First-principles data

crystal, theory, remark, result
RuAl (110) grown on InAs (110), r2SCAN+rVV10, this method failed a lab check: work of separation, work of separation 2.21 J m-2
"Fm-3m Pd(111) on P63/mmc Ti2AlN(0001), fit 2", r2SCAN+rVV10, -, work of separation 5.67 J m-2; shortest interfacial contact distance 2.40 Å; contact potential difference V_CPD 0.543 eV
"Pm-3m PrMg(100) on Pnma SrZrO3(101), fit 2", r2SCAN+rVV10, this method failed a lab check: work of separation, work of separation 2.12 J m-2
AlSr/a-ZrO₂, DFT (r2SCAN), a learned potential made the glass; this method failed a lab check: effective work function on HfO₂, WF_eff 3.48 eV
ScAuSn (110) covered by SiGe (110), r2SCAN+rVV10 with HSE06 band edges, -, Ev(SiGe) - Ev(ScAuSn) -0.478 eV; Ec(SiGe) - Ec(ScAuSn) 0.374 eV
Au (111) grown on Sb₂Te₂Se (0001), r2SCAN+rVV10, -, shortest interfacial contact distance 2.89 Å; interface dipole potential 0.947 eV
CdS/MgSe on MgS0.75Te0.25(001), HSE06 with spin–orbit coupling, -, Ec(MgSe) - Ec(CdS) 1.24 eV; Ev(CdS) - Ev(MgSe) 0.185 eV; calculated energy gap of CdS 2.11 eV; calculated energy gap of MgSe 3.53 eV
Cu₂GeS₃ (010) grown on BaZrO₃ (110), r2SCAN+rVV10, -, work of separation 0.983 J m-2; shortest interfacial contact distance 1.79 Å; interface dipole potential 1.89 eV